* SiGeN2O (P1): GGA-PBEsol average high-frequency dielectric constant 3.932, static refractive index n(0) averaged over directions 1.983
* BeZnTeS (Pm, No. 6): GGA-PBEsol (remark: doubtful) average high-frequency dielectric constant 7.197, static refractive index n(0) averaged over directions 2.683
* KAcPb2Se4 (I4/mmm, No. 139): GGA-PBEsol (remark: doubtful) average high-frequency dielectric constant 12.13, static refractive index n(0) averaged over directions 3.484
* BeZnTeSe (Cc, No. 9): GGA-PBEsol average high-frequency dielectric constant 7.625, static refractive index n(0) averaged over directions 2.761
* SrLaYF8 (C2, No. 5): r²SCAN average high-frequency dielectric constant 2.450, static refractive index n(0) averaged over directions 1.565
* SbSO3F (P21/m): r²SCAN average high-frequency dielectric constant 3.186, static refractive index n(0) averaged over directions 1.785
* CsAcS2 (R-3m, No. 166): r²SCAN average high-frequency dielectric constant 4.110, static refractive index n(0) averaged over directions 2.027, birefringence (n_e − n_o) -0.140
* Ca3PBrI2 (Pm, No. 6): r²SCAN average high-frequency dielectric constant 3.708, static refractive index n(0) averaged over directions 1.925